[HSEsol+SOC] ZrTe2 in R-3m, +2.4% uniaxial strain along [11-20]: calculated VBM–CBM gap = 0.0 eV